Computed values

## Al₆Au₅O₁₂ [P2/m], (12-1) surface
r2SCAN results
surface formation energy: 1.1 J m⁻²

## Hf₃In₂S₆ [P-31m], (0001) surface
r2SCAN results
surface formation energy: 0.1 J m⁻²

## Sc₇PtPdBi₇Sr₁₆O₄₈ [P-1], (100) surface
r2SCAN results
surface formation energy: 1.3 J m⁻²

## NbNa₃Se₄ [Fdd2], (110) surface
r²SCAN+rVV10 results
surface formation energy: 0.3 J m⁻²

## TiO₅S [P4/n], (001) surface
r²SCAN+U+rVV10 results
surface formation energy: 0.6 J m⁻²

## Zr₂As [P4/nmm], (100) surface
r²SCAN+rVV10 results
surface formation energy: 1.7 J m⁻²

## Th₄Al₈LaSr₃O₂₄ [R32], (11-20) surface
r²SCAN+U results
surface formation energy: 1.3 J m⁻²

## Mg3Te2Se [Cc], (22-1) surface
r²SCAN+rVV10 results
surface formation energy: 0.6 J m⁻²